Calculated properties

RbPrO2 (space group R-3m) / DFT (r2SCAN) / mean atomic volume: 19.3 A^3/atom